* rutile SnO2 (space group P42/mnm), electrons: r2SCAN+SOC Seebeck coefficient at 600 K and a carrier concentration of 1e+18 cm⁻³ -390 μV/K, Seebeck coefficient at 600 K and a carrier concentration of 1e+19 cm⁻³ -201 μV/K, Seebeck coefficient at 600 K and a carrier concentration of 1e+20 cm⁻³ -64 μV/K
* hafnium triselenide (HfSe3) (space group P21/m, no. 11), p-type conduction: HSE06+SOC Seebeck coefficient at 600 K and a carrier concentration of 1e+18 cm⁻³ 571 μV/K, Seebeck coefficient at 600 K and a carrier concentration of 1e+19 cm⁻³ 382 μV/K, Seebeck coefficient at 600 K and a carrier concentration of 1e+20 cm⁻³ 196 μV/K, Seebeck coefficient at 600 K and a carrier concentration of 1e+21 cm⁻³ 71 μV/K
* MoW3Se4S4 (space group P3m1, no. 156), p-type conduction: HSE06+SOC Seebeck coefficient at 600 K and a carrier concentration of 1e+18 cm⁻³ 479 μV/K, Seebeck coefficient at 600 K and a carrier concentration of 1e+19 cm⁻³ 283 μV/K, Seebeck coefficient at 600 K and a carrier concentration of 1e+20 cm⁻³ 117 μV/K, Seebeck coefficient at 600 K and a carrier concentration of 1e+21 cm⁻³ 59 μV/K
* PtCr2O8 (space group C2/m), electrons: r2SCAN+SOC (remark: The undoped crystal's own electrons and holes change the coefficient by 10 μV/K or more up to 10¹⁹ per cm³ at 900 K, and the second set's often at heavier doping and lower temperature too. Those values hang on the gap, and on giving electrons and holes the same relaxation time. r2SCAN usually makes a gap too narrow. HSE06 gives these bands a gap of 2.12 eV) Seebeck coefficient at 600 K and a carrier concentration of 1e+18 cm⁻³ -698 μV/K, Seebeck coefficient at 600 K and a carrier concentration of 1e+19 cm⁻³ -502 μV/K, Seebeck coefficient at 600 K and a carrier concentration of 1e+20 cm⁻³ -306 μV/K, Seebeck coefficient at 600 K and a carrier concentration of 1e+21 cm⁻³ -129 μV/K
* RbLaNb2O7 (space group Imma), electrons: r2SCAN+SOC Seebeck coefficient at 600 K and a carrier concentration of 1e+18 cm⁻³ -609 μV/K, Seebeck coefficient at 600 K and a carrier concentration of 1e+19 cm⁻³ -411 μV/K, Seebeck coefficient at 600 K and a carrier concentration of 1e+20 cm⁻³ -213 μV/K, Seebeck coefficient at 600 K and a carrier concentration of 1e+21 cm⁻³ -45 μV/K
* BaZnPF (space group P4/nmm), holes: HSE06+SOC Seebeck coefficient at 600 K and a carrier concentration of 1e+18 cm⁻³ 661 μV/K, Seebeck coefficient at 600 K and a carrier concentration of 1e+19 cm⁻³ 463 μV/K, Seebeck coefficient at 600 K and a carrier concentration of 1e+20 cm⁻³ 266 μV/K, Seebeck coefficient at 600 K and a carrier concentration of 1e+21 cm⁻³ 78 μV/K
* cesium permanganate (CsMnO4) (space group Pnma, no. 62), electrons in the conduction band: r2SCAN+SOC (remark: The electrons are so heavy that they may hop rather than move in bands, which the calculation assumes) Seebeck coefficient at 600 K and a carrier concentration of 1e+18 cm⁻³ -833 μV/K, Seebeck coefficient at 600 K and a carrier concentration of 1e+19 cm⁻³ -635 μV/K, Seebeck coefficient at 600 K and a carrier concentration of 1e+20 cm⁻³ -436 μV/K, Seebeck coefficient at 600 K and a carrier concentration of 1e+21 cm⁻³ -239 μV/K
* WSrBa2O6 (space group R-3, no. 148), p-type conduction: HSE06+SOC Seebeck coefficient at 600 K and a carrier concentration of 1e+18 cm⁻³ 847 μV/K, Seebeck coefficient at 600 K and a carrier concentration of 1e+19 cm⁻³ 649 μV/K, Seebeck coefficient at 600 K and a carrier concentration of 1e+20 cm⁻³ 450 μV/K, Seebeck coefficient at 600 K and a carrier concentration of 1e+21 cm⁻³ 250 μV/K